compound  symmetry  case  theory  remark  result
stannite Cu2ZnGeS4  I-42m  -  vdW-DF-C09  -  average volume per atom 18.7 Å³/atom
tetragonal LaPtGe2Si  I4mm, tetragonal  -  PET-OMat-S (machine-learned potential)  without LO-TO splitting  highest phonon wavenumber at q = 0 (without LO–TO splitting) 355 cm-1
orthorhombic Pb3CdSSe3  Imm2, orthorhombic  under uniaxial strain of +2% in the [100] direction  GGA-PBEsol  -  conduction-band effective mass 0.17 m_e
monoclinic Rb3KMg2Pb2  Pm, monoclinic  -  PET-OMAD-S (machine-learned potential)  -  average volume per atom 42.1 Å³/atom
orthorhombic TaMoAuAl5  Pmm2, orthorhombic  ε_biax = +1% in the (100) plane  GGA-PBEsol  -  theoretical band-gap energy 0.00 eV
Sn3Pb2Si3  P3m1  -  AM05  -  average volume per atom 30.3 Å³/atom
triclinic C4H4Br2  P-1, triclinic  cell parameters taken from C4H4I2  rVV10  -  conduction-band effective mass 1.50 m_e
rhombohedral K3TeO3F3  R3, rhombohedral  ε_biax = +3% in the (0001) plane  GGA-PBEsol  -  conduction-band effective mass 0.77 m_e
monoclinic MnCr2Co3  C2/m, monoclinic  -  GGA-PBEsol  -  average volume per atom 10.3 Å³/atom
FeSi  Pm-3m  -1.5% uniaxial strain along [001]  HSE  -  average volume per atom 9.9 Å³/atom
CaMg2S3  C2/m  -  WC  doubtful  conduction-band effective mass 0.45 m_e
rhombohedral Sn2SiGe2  R3m, rhombohedral  ε_biax = +2.4% in the (0001) plane  r²SCAN  -  perpendicular strain ε_⊥ along the (0001) normal -1.066 %
trigonal Sr3Mg2Li2As4  P-3m1, trigonal  -  HSE  -  E_form -1.14 eV atom⁻¹
trigonal HfSnPtSe6  P3m1, trigonal  -  rev-vdW-DF2  -  electronic density of states near the Fermi level (within about 0.2 eV) 0.117 states/eV per atom
BeAs2  C2/c  at 4 GPa  HSE  -  theoretical minimum vertical band gap 1.078 eV; directionally averaged hole effective mass (harmonic mean) 0.213 m_e
orthorhombic Ni5Al2In  Cmmm, orthorhombic  -  PBEsol+DMFT  -  max. long-lived d moment (PM state) 0.074 μB; largest instantaneous d-shell magnetic moment 0.992 μB; quasi-particle mass in units of the bare band mass 1.333
rhombohedral TlICl6  R-3m, rhombohedral  -  GGA-PBEsol  -  average volume per atom 31.9 Å³/atom
rhombohedral CdGaSbSe  R3m, rhombohedral  -  GGA-PBEsol  -  bulk elastic modulus 51 GPa
trigonal AgScSe2  P3m1, trigonal  -  HSE  -  conduction-band effective mass 0.85 m_e
monoclinic Ca3Ga4Si2  C2/m, monoclinic  -  GAM  doubtful: it includes the strain energy of another functional's geometry  E_form -0.14 eV atom⁻¹
cubic ZrC12  Fm-3m, cubic  -  HSE  -  average volume per atom 6.9 Å³/atom
tetragonal Y4Hf3  I4/mmm, tetragonal  ε_biax = +3% in the (001) plane  r²SCAN  -  cell parameter a 3.383 Å; cell parameter along the c axis 34.51 Å; theoretical density 7.492 g/cm3; average distance from each atom to its closest neighbor 3.282 Å; shortest Hf–neighbor distance in the first coordination shell 3.114 Å; longest Hf bond length in the first coordination shell 3.383 Å
tetragonal MgSc2Co  P4/mmm, tetragonal  -  WC  -  E_form -0.24 eV atom⁻¹
rhombohedral Y2ScFe9  R-3m, rhombohedral  -  GGA-PBEsol  -  average volume per atom 13.8 Å³/atom